Computed values

crystal	space group	theory	result
monoclinic Nb3RuAs8	Cm	r²SCAN	ρ_calc 7.59 g cm⁻³; decomposition energy (negative if stable) 109 meV per atom; cohesive energy (E_coh) 4.51 eV/atom; DOS at EF 0.27 per eV per atom
LaIn3	Pm-3m	r²SCAN	ρ_calc 7.41 g cm⁻³; cohesive energy (E_coh) 3.37 eV/atom; DOS at EF 0.58 per eV per atom
tetragonal LuYMg2Hg4	P4/mmm	r²SCAN	ρ_calc 10.44 g cm⁻³; decomposition energy (negative if stable) -1 meV per atom; cohesive energy (E_coh) 2.21 eV/atom; DOS at EF 0.29 per eV per atom
Sc7P3	P63mc	r²SCAN	ρ_calc 3.42 g cm⁻³; decomposition energy (negative if stable) 9 meV per atom; cohesive energy (E_coh) 4.90 eV/atom; DOS at EF 0.56 per eV per atom
LuMnFe2Be2	Cmmm	r²SCAN	ρ_calc 7.51 g cm⁻³; decomposition energy (negative if stable) 114 meV per atom; cohesive energy (E_coh) 4.13 eV/atom; DOS at EF 0.52 per eV per atom
tetragonal Li2BaSnSe4	I-42m	r²SCAN+rVV10	ρ_calc 4.54 g cm⁻³; decomposition energy (negative if stable) -35 meV per atom; cohesive energy (E_coh) 3.83 eV/atom
orthorhombic SrNiGe2	Cmcm	r²SCAN+rVV10	ρ_calc 6.21 g cm⁻³; decomposition energy (negative if stable) -12 meV per atom; cohesive energy (E_coh) 4.31 eV/atom; DOS at EF 0.50 per eV per atom
cubic Rb2AuScI6	Fm-3m	r²SCAN+rVV10	ρ_calc 4.92 g cm⁻³; decomposition energy (negative if stable) 118 meV per atom; cohesive energy (E_coh) 3.01 eV/atom
monoclinic RbHgF3	P2_1	r²SCAN	ρ_calc 4.53 g cm⁻³; cohesive energy (E_coh) 2.86 eV/atom
YGa	Cmcm	r²SCAN	ρ_calc 5.51 g cm⁻³; decomposition energy (negative if stable) -34 meV per atom; cohesive energy (E_coh) 4.24 eV/atom; DOS at EF 0.53 per eV per atom
cubic Ca3Hf2Ta2O12	Pn-3	r²SCAN	ρ_calc 6.89 g cm⁻³; cohesive energy (E_coh) 7.09 eV/atom
WSe2O7	P1	r²SCAN+rVV10	ρ_calc 5.40 g cm⁻³; cohesive energy (E_coh) 4.70 eV/atom